α-cristobalite SiO2(101) surface with 4.9 single silanol groups per nm², C atom (in C8H19HfN2O2; bonded to 3 H and C; C-C 1.53 Å; one of 2 alike) of the adsorbed product of the step O-Hf(NEtMe)3* + AcOH → O-Hf(NEtMe)2(OAc)* + HNEtMe (earlier: Hf(NEtMe)4 binds at O-H and loses NEtMe as HNEtMe), at a coverage of 0.61/nm² by r2SCAN+rVV10 (remark: the product may have lower forms) -> carbon–hydrogen bond length 1.09 angstrom, z coordinate relative to the highest non-hydrogen atom of the slab without adsorbate 1.8 angstrom
hydroxylated monoclinic HfO2 (-111) facet with 2.3 terminal OH and 2.3 μ-OH groups per nm², C atom (in C9H17N2Zr; bonded to 3 H and N; one of 4 alike) of the adsorbed product of the step O-H* + ZrCp(NMe2)3 → O-Zr(C5H5)(NMe2)2* + HNMe2, at a coverage of 0.76/nm² by r2SCAN+rVV10 (remark: the product may have lower forms) -> carbon–hydrogen bond length 1.09 angstrom, carbon–nitrogen bond length 1.48 angstrom, z coordinate relative to the highest non-hydrogen atom of the slab without adsorbate 1.2 angstrom